{"formula": "Nb2VWC3", "sg": "R3m", "case": "(11-20) surface, 6.1 Å film", "xc": "optB88-vdW", "E_vac − EF [eV]": 4.00}
{"formula": "Ti3Ni2Si4", "sg": "C2/m", "xc": "MACE-MPA-0 (machine-learned potential)", "G_Hill [GPa]": 73.43, "Young's modulus E in the Hill approximation [GPa]": 188.6, "VRH Poisson's ratio": 0.284, "aggregate compressional wave velocity VP [km/s]": 6.945, "polycrystalline transverse sound velocity [km/s]": 3.812, "θD from elastic constants [K]": 529.7}